Task: estimate the r2SCAN meta-GGA result for a (110) slab of zinc-blende FeN (space group F4̄3m) (t_film = 4.4 Å) (remark: doubtful).
Answer: work function 4.8 eV

Q: What does GFN1-xTB (tight binding) give for GeSi₉C₄ (space group Cm)?
A: The D(E) averaged from about 0.4 eV below to about 0.4 eV above EF is 0.117 states/eV per atom.

Task: estimate the HSE06 hybrid DFT result for an atomically thin sheet of InCl.
Answer: CBM depth below vacuum 2.2 eV

Q: What does DFT (PBE) give for a neutral N vacancy in NbMoCN (space group P3m1) (36-atom cell)?
A: The D(E) averaged from about 0.4 eV below to about 0.4 eV above EF is 0.402 states/eV per atom.

Q: What does DFT (PBE) give for AlIn₂Ga₃P₆ (space group Cm)?
A: The hole eff. mass (directional harmonic avg.) is 0.219 mₑ.

Q: What does DFT (PBEsol) give for a sheet of Si4H?
A: The calculated minimum direct band gap is 1.259 eV.

Q: What does r2SCAN meta-GGA give for Ge₄Si (space group I4̄m2)?
A: The cell parameter a is 3.980 Å and the unit-cell edge length c is 28.05 Å.

Task: estimate the HSE06 hybrid DFT result for Cd substituting for Bi in a sheet of GeBi2Te4 (under +1% of biaxial strain in its plane, 1 in 8).
Answer: calculated widest DOS gap near the Fermi level EF 1.072 eV and calculated energy separation between the highest filled and lowest empty states 0.000 eV

Task: estimate the WC result for a (010) slab of Ge₂N₂O (space group Cmc2₁) (t_film = 11.7 Å).
Answer: CBM depth below vacuum 5.0 eV

Q: What does MACE-MPA-0 (machine-learned potential) give for Sn2GeSi (space group R3m)?
A: The lowest optical phonon frequency at Γ (imaginary shown as negative) is 47.01 1/cm.

Task: estimate the DFT (PBE) result for a neutral vacancy on the Hg sublattice (V(Hg)) in FePt₂Hg (space group P4/mmm) (32-atom cell, chemical potentials of the pure elements).
Answer: ΔEf -0.2 eV

Task: estimate the DFT (PBEsol) result for the (100) surface of Ti5NbN6 (space group C2/m) (9.0 Å film).
Answer: E_surf 2.8 J m-2

Task: estimate the DFT (PBEsol) result for a (110) slab of LiBeIrCu (space group F4̄3m) (t_film = 7.8 Å).
Answer: mean nearest-neighbour (NN) spacing 2.332 Å, slab thickness between the outermost nuclei 7.741 Å and minimum interatomic distance 2.237 Å

Task: estimate the PET-OMAD-S (machine-learned potential) result for a (112̄0) slab of In₄GaSb₅ (space group R3m) (t_film = 9.1 Å).
Answer: E_surf 0.4 J m-2

Task: estimate the PET-OMAD-S (machine-learned potential) result for ZnSnPAs (space group Cc).
Answer: Voigt–Reuss–Hill shear modulus 32.06 GPa, Hill-averaged Young's modulus 82.39 GPa, VRH Poisson's ratio 0.285, polycrystalline longitudinal elastic wave velocity vl 4.571 km/s, vt (polycrystal) 2.507 km/s and elastic-constant Debye temperature TD 290.1 K

Q: What does DFT (PBE) give for Hf₂GeSiO₈ (space group I4̄)?
A: The formation energy from the elements is -2.8 eV/atom.